When Mg1 Mn2 P2 (P3̄m1) is calculated with r²SCAN, the shear modulus is 36 GPa and the Young's modulus is 91 GPa.
We ran r2SCAN+rVV10 on Na1 Se2 Ta1 (P6̄m2) (elements: metals) and found that its energy of the cheapest swap of two unlike atoms is 5.67 eV.
When Al1 As8 K2 Na7 Ti3 (C2) is calculated with PBEsol, the calculated band gap is 0.51 eV.
When Ga1 S18 Se6 Ta1 W11 (P6₃/mcm) is calculated with r2SCAN+rVV10, the volume is 20.1 Å³ per atom.
We ran r²SCAN on PbLuO2 (R-3m) and found that its density is 9.89 g/cm³, its energy above competing phases is 112 meV/atom, its cohesive energy is 5.82 eV/atom and its states at Fermi level is 0.11 per eV per atom.
We ran r²SCAN on Al1 Co2 Fe1 (Fm3̄m) and found that its spin polarisation of the current, negative for the minority spin is 99 %, its lowest plasma frequency of any direction is 5.71 eV, its highest plasma frequency of any direction is 5.71 eV, its resistivity times mean free path is 12.9 10⁻¹⁶ Ω m², its resistivity times mean free path, along the best axis is 12.9 10⁻¹⁶ Ω m² and its resistivity times mean free path, along the worst axis is 12.9 10⁻¹⁶ Ω m².
We ran r²SCAN on Pt2 Ta1 W1(221) surface (P4/mmm) and found that its surface energy is 2.75 J/m².
We ran r²SCAN on La3YRu6Os2 (R-3m) and found that its calculated band gap is 0.00 eV.
When Ag1 Ge1 Li1 O4 Zn1 (Pc) is calculated with r²SCAN, the volume is 12.3 Å³ per atom.
We ran r²SCAN on Mg2CdZn2S5 (P21) and found that its volume is 21.9 Å³ per atom.
We ran r²SCAN on Cs4 Se1 Sn1 Te3 (Pnma) and found that its net magnetic moment is 0.00 μB per atom.
We ran r²SCAN on Cu4TaW3O16 (P1) and found that its shear modulus is 62 GPa and its Young's modulus is 161 GPa.
When O5 Pa1 V1 (P2₁/c) is calculated with r²SCAN, the energy to give off O2 is 3.84 eV per molecule and the mass that the first step gives off as O2 is 1.5 %.
We ran r²SCAN on CmBO₃ (R3̄c) and found that its density is 7.78 g/cm³, its energy above competing phases is 41 meV/atom and its cohesive energy is 6.85 eV/atom.
We ran r2SCAN+rVV10 on LiYMgTe3 (P6322) and found that its density is 5.02 g/cm³, its energy above competing phases is 37 meV/atom and its cohesive energy is 3.88 eV/atom.
When Ba1 Hf1 S3 (Pnma) is calculated with r2SCAN+rVV10, the volume is 24.4 Å³ per atom.
We ran the study of a defect (r2SCAN+rVV10, against HSE06's band edges, with one trapped carrier's self-interaction removed) on P on S's site in ZnBeS2 (I-42d) and found that its defect's formation energy in mid-gap, under the growth that favours it is 0.77 eV.
When the (110) facet of tausonite (SrTiO₃) is calculated with r²SCAN (remark: may be polar), the surface energy is 3.70 J/m².
We ran r2SCAN+U on Al8 Fe1 Mo7 O24 (Pm) and found that its bulk modulus is 138 GPa.
When NiTcAsO7 (P-3) is calculated with r2SCAN+U+rVV10, the shear modulus is 46 GPa and the Young's modulus is 114 GPa.
When Bi1 Mg2 O6 Ta1(022̄1) surface (R3) is calculated with r²SCAN (remark: perhaps lowered by a distortion), the surface energy is 1.00 J/m².
We ran r²SCAN on Pd1 Te10 Ti5 (Cm) and found that its volume is 27.3 Å³ per atom.
We ran r2SCAN, over all directions on Ga2Se5 (C2/m) and found that its mean electron effective mass is 0.24 electron masses.
When P4 Sb1 (C2/m) is calculated with r2SCAN+rVV10, the shear modulus is 19 GPa and the Young's modulus is 48 GPa.